First-principles data

* scission of surface-bound SiF(CH3)3 into surface-bound SiF(CH3)2 and CH3 on Mo(110): harmonic transition-state theory on RPBE//rev-vdW-DF2 (remark: a lower path, on which other bonds change too, may exist) log10 of the reverse rate coefficient in s⁻¹ per surface site at 300 °C, for unit coverages of the reacting species -5.0, log10 of the reactive sticking probability at 300 °C -20.2
* Si3H8* dissociation to SiH3SiH2SiH2* + H* over Cl-precovered (10.3 nm⁻²), Si-terminated C54-TiSi2(111), surface cell area 1.36 nm²: harmonic transition-state theory on rev-vdW-DF2 (remark: this method missed its lab check on clean surfaces' barriers; the surface itself rearranges; the layer rearranges into a lower form than its reference; an adsorbed state may be short-lived; the layer has a lower arrangement that the search missed; counts from the reactant's rearranged layer; the top may be too high, as its layer is in a higher form than the reactant's; may include a further rebuilding of the surface) log10 of the reverse rate coefficient in s⁻¹ per surface site at 300 °C, for unit coverages of the reacting species -0.7
* elementary step Si3H8* → SiH3SiH2SiH2* + H* on the Si termination of tetragonal MoSi2(112) at 12.1 nm⁻² O precoverage, surface cell area 1.24 nm²: harmonic transition-state theory on RPBE//rev-vdW-DF2 (remark: the surface itself rearranges; the layer has a lower arrangement that the search missed; may include a further rebuilding of the surface; the saddle is mainly another motion than the bond's breaking) log10 of the reverse rate coefficient in s⁻¹ per surface site at 300 °C, for unit coverages of the reacting species 3.2
* the reaction Ru(dmbd)(CO)3* + O* → Ru(CO)3* + CH3C(CH2)C(CH2)(CH3)O* on Ru(10-11), dmbd: 2,3-dimethylbutadiene: harmonic transition-state theory on r²SCAN+rVV10//rev-vdW-DF2 (remark: the same calculation in rev-vdW-DF2 missed its lab check on barriers; a ligand is bound by another atom than usual; a much lower path may exist) log10 of the reverse rate coefficient in s⁻¹ per surface site at 300 °C, for unit coverages of the reacting species -0.1